MgZnO2 (P3m1), (11-20) surface, 8.2 Å film / PBE / avg. NN distance rNN: 1.943 angstrom / slab thickness between the outermost nuclei: 6.631 angstrom / minimum nearest-neighbour distance: 1.887 angstrom
CsCl-type RuSi (110) surface (Pm-3m), 8.2 Å thick / PBEsol / avg. NN distance rNN: 2.469 angstrom / slab thickness between the outermost nuclei: 6.225 angstrom / minimum nearest-neighbour distance: 2.421 angstrom
WC-type MoP (11-20) surface, 6.4 Å thick / PBEsol / avg. NN distance rNN: 2.393 angstrom / slab thickness between the outermost nuclei: 5.054 angstrom / minimum nearest-neighbour distance: 2.360 angstrom
monoclinic NbTi2Zr2N5 (100) surface (C2/m), 17.9 Å thick / PBEsol / avg. NN distance rNN: 2.091 angstrom / slab thickness between the outermost nuclei: 16.67 angstrom / minimum nearest-neighbour distance: 1.904 angstrom
rhombohedral GaInO3 (0001) surface (R-3), 9.4 Å thick / PBEsol / avg. NN distance rNN: 1.984 angstrom / slab thickness between the outermost nuclei: 7.194 angstrom / minimum nearest-neighbour distance: 1.908 angstrom
orthorhombic Ni3Fe2Mn (110) surface (Pmmm), 8.1 Å thick / PBEsol / avg. NN distance rNN: 2.413 angstrom / slab thickness between the outermost nuclei: 6.529 angstrom / minimum nearest-neighbour distance: 2.364 angstrom
CrAlB3 (Cm), (010) surface, 4.4 Å film / PBEsol (remark: doubtful) / avg. NN distance rNN: 1.859 angstrom / slab thickness between the outermost nuclei: 3.474 angstrom / minimum nearest-neighbour distance: 1.652 angstrom
rhombohedral Sb2Se2Te (R-3m), free-standing 2D crystal, 2 monolayers / PBE+D3(BJ) / avg. NN distance rNN: 2.875 angstrom / vertical distance between the top and bottom atoms: 16.69 angstrom / average spacing between adjacent layers: 9.553 angstrom
PbBi, (010) film, about 13 Å thick (on the ordered crystal's own axes), with Sn for the outermost Pb / PBEsol / avg. NN distance rNN: 3.230 angstrom / vertical distance between the top and bottom atoms: 11.00 angstrom / separation between a replacement atom and the closest atom in the rest of the thin film: 3.302 angstrom
FeNi, (001)-oriented film, parent-cubic {110} orientation, thickness of about 9 Å, with replacement of the outermost iron by manganese / PBE / avg. NN distance rNN: 2.463 angstrom / vertical distance between the top and bottom atoms: 7.790 angstrom / separation between a replacement atom and the closest atom in the rest of the thin film: 2.530 angstrom
molybdomenite (PbSeO3), free-standing 2D crystal, layer count 1 / rev-vdW-DF2 / avg. NN distance rNN: 1.848 angstrom / vertical distance between the top and bottom atoms: 2.684 angstrom / a: 5.899 angstrom / b lattice parameter: 6.760 angstrom
monoclinic PdSeS (001) surface (P2_1/c), 8.5 Å thick / PBEsol / avg. NN distance rNN: 2.274 angstrom / slab thickness between the outermost nuclei: 6.314 angstrom / minimum nearest-neighbour distance: 2.047 angstrom